Computed values

With DFT (r2SCAN), we obtain for aluminum orthotantalate (AlTaO4) [I41md] a position of the strongest infrared absorption band of 340 1/cm, an intensity of the strongest infrared line of 1490 km/mol, a ΣI_IR of 7586 km/mol and a highest polar LO phonon frequency of 857 1/cm. Calculations on Sr2P7Br [P213] with DFT (r2SCAN) yield a position of the strongest infrared absorption band of 131 1/cm, an intensity of the strongest infrared line of 403 km/mol, a ΣI_IR of 1090 km/mol and a highest polar LO phonon frequency of 468 1/cm. With DFT (r2SCAN), we obtain for Ag3NO3Se [R3c] a position of the strongest infrared absorption band of 756 1/cm, an intensity of the strongest infrared line of 1215 km/mol, a ΣI_IR of 3162 km/mol and a highest polar LO phonon frequency of 794 1/cm. Calculations on zinc titanium nitride (ZnTiN2) [P3m1] with DFT (r2SCAN) yield a position of the strongest infrared absorption band of 246 1/cm, an intensity of the strongest infrared line of 5846 km/mol, a ΣI_IR of 8943 km/mol and a highest polar LO phonon frequency of 742 1/cm. With r2SCAN+rVV10 and r2SCAN, we obtain for beta-dialuminum tritelluride a position of the strongest infrared absorption band of 280 1/cm, an intensity of the strongest infrared line of 262 km/mol, a ΣI_IR of 1133 km/mol and a highest polar LO phonon frequency of 391 1/cm. Calculations on Ca3Cr2O8 [C2] with r2SCAN+U and HSE06 yield a position of the strongest infrared absorption band of 879 1/cm, an intensity of the strongest infrared line of 1765 km/mol, a ΣI_IR of 10313 km/mol and a highest polar LO phonon frequency of 983 1/cm. Calculations on HfTi2Ni4Sb4 [I-42m] with DFT (r2SCAN) yield a position of the strongest infrared absorption band of 259 1/cm, an intensity of the strongest infrared line of 1119 km/mol, a ΣI_IR of 3359 km/mol and a highest polar LO phonon frequency of 288 1/cm. With r2SCAN+U and HSE06, we obtain for MnO7P2 [P-1] a position of the strongest infrared absorption band of 1006 1/cm, an intensity of the strongest infrared line of 3095 km/mol, a ΣI_IR of 13715 km/mol and a highest polar LO phonon frequency of 1238 1/cm. With DFT (r2SCAN), we obtain for ZnScInS4 [Imma] a position of the strongest infrared absorption band of 231 1/cm, an intensity of the strongest infrared line of 1116 km/mol, a ΣI_IR of 3754 km/mol and a highest polar LO phonon frequency of 386 1/cm. With r2SCAN+rVV10 and r2SCAN, we obtain for MgZnSn2As4 [I-4] a position of the strongest infrared absorption band of 294 1/cm, an intensity of the strongest infrared line of 476 km/mol, a ΣI_IR of 1599 km/mol and a highest polar LO phonon frequency of 319 1/cm. Calculations on TaMnCoAl [F-43m] with DFT (r2SCAN) yield a position of the strongest infrared absorption band of 214 1/cm, an intensity of the strongest infrared line of 2358 km/mol, a ΣI_IR of 4416 km/mol and a highest polar LO phonon frequency of 382 1/cm. With r2SCAN+U and HSE06, we obtain for Bi3Fe3O12SrTi [R3] a position of the strongest infrared absorption band of 249 1/cm, an intensity of the strongest infrared line of 5224 km/mol, a ΣI_IR of 25487 km/mol and a highest polar LO phonon frequency of 766 1/cm. Calculations on strontium molybdate(VI) (SrMoO4) [P21/c] with DFT (r2SCAN) yield a position of the strongest infrared absorption band of 823 1/cm, an intensity of the strongest infrared line of 856 km/mol, a ΣI_IR of 3322 km/mol and a highest polar LO phonon frequency of 938 1/cm. With r2SCAN and HSE06, we obtain for As2O13V4 [P1] a position of the strongest infrared absorption band of 547 1/cm, an intensity of the strongest infrared line of 1811 km/mol, a ΣI_IR of 18226 km/mol and a highest polar LO phonon frequency of 960 1/cm. Calculations on TaO2 [I41/a] with DFT (r2SCAN) yield a position of the strongest infrared absorption band of 593 1/cm, an intensity of the strongest infrared line of 1551 km/mol, a ΣI_IR of 3690 km/mol and a highest polar LO phonon frequency of 755 1/cm. Calculations on Cs2F6NaTl [Fm-3m] with DFT (r2SCAN) yield a position of the strongest infrared absorption band of 157 1/cm, an intensity of the strongest infrared line of 796 km/mol, a ΣI_IR of 1656 km/mol and a highest polar LO phonon frequency of 432 1/cm.